Simulation summary

HfZrO4 (Pc), F on O's site next to N on O's site, polar orthorhombic phase, Hf and Zr in alternate (001) planes, charge -1, spin 1/2, on the O site with 1 Hf and 2 Zr at a mean 2.11 Å and the O site with 2 Hf and 2 Zr at a mean 2.19 Å, about C1 symmetry, nucleus: F with 2 Zr at 2.17 to 2.33 Å and 1 Hf at 2.25 Å, part of the defect, 2.17 Å from the atom with the most spin
functional: PBEsol on HSE06 geometries
remark: in a test radical the isotropic part was over 25% off the all-electron value
isotropic ¹⁹F hyperfine coupling a: -1.89 MHz
axial ¹⁹F hyperfine coupling b (A∥ = a + 2b): 7.15 MHz

m-HfO$_{2}$, La dopant on a Hf site adjacent to a F dopant on an O site ($\mathrm{La_{Hf}}$–$\mathrm{F_{O}}$), charge +1, spin 1/2, on the O site with 3 Hf at a mean 2.08 Å, about C1 symmetry, nucleus: F with 2 Hf at 2.08 to 2.23 Å and 1 La at 2.32 Å, part of the defect, 3.11 Å from the atom with the most spin
functional: DD-PBE0 on HSE06 geometries
isotropic ¹⁹F hyperfine coupling a: -0.06 MHz
axial ¹⁹F hyperfine coupling b (A∥ = a + 2b): 1.30 MHz
net spin on the atom (in its Voronoi cell): 0.000 electrons

4H-SiC (P6$_{3}$mc), Ti dopant on a Si site adjacent to a F dopant on a C site ($\mathrm{Ti_{Si}}$–$\mathrm{F_{C}}$), 4H polytype, charge 0, spin 1/2, on the hexagonal site of Si and the quasi-cubic site of C, about Cs symmetry, nucleus: F with 1 Si at 1.62 Å and 1 Ti at 2.02 Å, part of the defect, 2.02 Å from the atom with the most spin
functional: DD-PBE0 on HSE06 geometries
isotropic ¹⁹F hyperfine coupling a: 34.5 MHz
axial ¹⁹F hyperfine coupling b (A∥ = a + 2b): 65.8 MHz
net spin on the atom (in its Voronoi cell): 0.060 electrons

monoclinic ZrO$_{2}$ (P2$_{1}$/c), F in an interstitial position adjacent to a F dopant on an O site ($\mathrm{F_{i}}$–$\mathrm{F_{O}}$), charge -1, spin 1/2, on the O site with 3 Zr at a mean 2.09 Å, about C1 symmetry, nucleus: F with 3 Zr at 2.19 to 2.34 Å, 1 F at 2.27 Å and 1 O at 2.39 Å, part of the defect, 2.31 Å from the atom with the most spin
functional: HSE06
remark: in a test radical the isotropic part was over 25% off the all-electron value
isotropic ¹⁹F hyperfine coupling a: 12.1 MHz
axial ¹⁹F hyperfine coupling b (A∥ = a + 2b): 10.8 MHz

α-quartz GeO$_{2}$, Ge monovacancy adjacent to a F dopant on an O site ($\mathrm{V_{Ge}}$–$\mathrm{F_{O}}$), charge 0, spin 1/2, about C1 symmetry, nucleus: F with 1 Ge at 1.71 Å, part of the defect, 2.91 Å from the atom with the most spin
functional: PBEsol on HSE06 geometries
remark: in a test radical the isotropic part was over 25% off the all-electron value
isotropic ¹⁹F hyperfine coupling a: -1.76 MHz
axial ¹⁹F hyperfine coupling b (A∥ = a + 2b): 3.86 MHz